NaC3H2O3N3·H2O in P-1 | r2SCAN+rVV10 | ω$_{max}$ 3593 cm^-1 | highest zone-center longitudinal optical phonon frequency 3593 cm^-1 | mean vibrational frequency 943 cm^-1 | Debye temperature from the first moment of the phonon density of states 1809 K | maximum phonon gap 1277 cm^-1 | phonon zero-point energy E$_{ZP}$ 175.4 meV per atom
Hg(OH)F (mercury(II) hydroxide fluoride) in P2$_1$2$_1$2$_1$ | r2SCAN | position of the strongest Raman peak 203 cm^-1 | percent area of the most intense Raman band 23 | differential Raman cross section per unit volume of the strongest line 360 ×10⁻⁹ per cm per sr | Raman efficiency (total) 1500 ×10⁻⁹ per cm per sr | mean optical dielectric constant 3.43